First-principles data

bare Mo(110) vs. a-SiO2 (4.1 OH/nm²), initial uptake of Mo(C6H6)2 after the inhibitor aniline (100 Pa; a layer with a one-molecule gap in each cell wherever it stays), P_prec = 10 Pa
functional: transition-state theory on optB88-vdW//r2SCAN+rVV10 (no better than guessing on published processes)
remark: r2SCAN+rVV10 missed its lab check on sticking probabilities; first steps on ideal surfaces, not a film's selectivity; one patch of a glass that a learned potential made; the limits are for a further step that takes 1 s or no time; the slab has a lower form; this approach missed its lab check on selectivity; uptake on SiO2 may be too low
lower limit of log10 of the uptake-rate ratio Mo(110)/SiO2 at 150 °C: 0.0
lower limit of log10 of the uptake-rate ratio Mo(110)/SiO2 at 250 °C: 0.5
lower limit of log10 of the uptake-rate ratio Mo(110)/SiO2 at 350 °C: 1.0
upper estimate of log10 of the uptake rate on Mo(110) relative to SiO2 at 150 °C: 3.4
upper estimate of log10 of the uptake rate on Mo(110) relative to SiO2 at 250 °C: 6.2
upper estimate of log10 of the uptake rate on Mo(110) relative to SiO2 at 350 °C: 8.1